First-principles data

Calculations on Fe3PdNi2 [C2/m] (+2% biaxial strain in the (001) plane) with EAM (force field) yield a volume of 12 Å³ per atom. Calculations on Cd5SSe2Te2 [Imm2] with PET-OMAD-S+D3(BJ) (machine-learned potential) yield a bulk modulus of 53 GPa. Calculations on wurtzite AlN [P63mc] (biaxial ε∥ = -2%, (0001) plane) with GW (G0W0@LDA) yield a calculated smallest direct gap of 6.052 eV. When unstrained AlN (hexagonal, P63mc) is measured, the band gap is 6.3 eV. With PW91, we obtain for InIr [Pm-3m] a density of states within about 0.2 eV of the Fermi level of 0.620 states/eV per atom and a mean Fermi velocity of 3.207 10⁵ m/s. Calculations on SrPbHfTiO6 [I-4] (biaxial ε∥ = -1%, (100) plane) with GGA-PBEsol yield a calculated band gap of 2.5 eV. With GGA-PBE, we obtain for wurtzite InSb [P63mc] (started as Cmc21) an elastic Debye temperature of 186.4 K. Experimentally, InSb (zincblende, F-43m) has a Debye temperature of 200 K (0 K). Calculations on In2GaAl2Sb5 [R3m] (-0.5% uniaxial strain along [1-100]) with GGA-PBE yield a volume of 33 Å³ per atom. With LAK, we obtain for MnFe4 [I4/mmm] a net magnetic moment of 2.8 μB per atom. With MACE-MPA-0 (machine-learned potential), we obtain for FeCu2PtNi4 [P4mm] a shear modulus (Hill average) of 76.04 GPa, a Young's modulus (Hill average) of 201.1 GPa, an elastic constant C11 of 241.8 GPa, an elastic constant C12 of 168.4 GPa, an elastic constant C13 of 155.7 GPa and an elastic constant C33 of 256.4 GPa. Calculations on HfVN2 [P-6m2] with SCAN yield a density of states within about 0.2 eV of the Fermi level of 0.415 states/eV per atom and a mean Fermi velocity of 3.432 10⁵ m/s. With rev-vdW-DF2, we obtain for SnPt2S6 [P-31m] a lowest optical phonon at the zone centre (negative if imaginary) of 83.33 cm⁻¹. With MACE-MPA-0+D3(BJ) (machine-learned potential), we obtain for CuPt-ordered GaP0.5As0.5 (+1.5% [11-20] uniaxial strain, lateral dimensions fixed) (remark: without LO-TO splitting) a highest zone-center phonon frequency of 343 cm⁻¹. Calculations on MnFe2Pd4Pt5 [Pmm2] (on the lattice of MnFe2Pd4Ni5) with vdW-DF-C09 yield a density of states within about 0.4 eV of the Fermi level of 0.912 states/eV per atom, a spin polarisation near the Fermi level of -18.85 % and a largest spin moment on one atom of 3.485 μB. Calculations on BN [Fm-3m] with rVV10 yield a shear modulus (Hill average) of 276.8 GPa, a Young's modulus (Hill average) of 658.7 GPa, an energy relative to the P-6m2 structure of 1947 meV/atom and a Poisson's ratio (Hill average) of 0.190. As measured, BN (cubic, F-43m) has a shear modulus of 409 GPa (isotropic average) and a Poisson's ratio of 0.12. As measured, BN (phase not stated) has a Young's modulus of 85.91 GPa (ceramic, 296 K, hot-pressed, parallel orientation). With PBE+D3(BJ), we obtain for SnMoS4 [P-6m2] (+4.5% [0001] uniaxial strain) (remark: without LO-TO splitting) a highest zone-center phonon frequency of 427 cm⁻¹. With GGA-PBEsol, we obtain for AlGa2N3 [Imm2] a transverse speed of sound in a polycrystal of 4.585 km/s and an elastic Debye temperature of 680.8 K. With GGA-PBEsol, we obtain for WNbAl10 [P312] a volume of 16 Å³ per atom. With vdW-DF-cx, we obtain for InSe [P63/mmc] a volume of 26 Å³ per atom. With r2SCAN+rVV10, we obtain for GaAlPSb [R3m] a density of states within about 0.2 eV of the Fermi level of 0.018 states/eV per atom. Calculations on Nb2TiVS8 [Cm] with r²SCAN yield a net magnetic moment of 0.2 μB per atom. With PET-MAD-S 1.6 (machine-learned potential), we obtain for Ta4Nb3C7 [R-3m] a bulk modulus of 234 GPa. Calculations on a freestanding sheet of Sb2SeTe2 (biaxial strain ε∥ = -1%) with GGA-PBE (remark: without LO-TO splitting) yield a highest zone-center phonon frequency of 182 cm⁻¹. Calculations on In4NP2Sb [P-4m2] (applied [001]–[100] shear of +2.25%) with GGA-PBEsol yield an energy relative to the unstrained cell of 1.260 meV/atom and a shear stress of 0.717 GPa. With PBE0@PBE, we obtain for ordered Ga0.2Al0.8P [Cm] (biaxial ε∥ = -2%, (001) plane) a calculated smallest direct gap of 3.466 eV.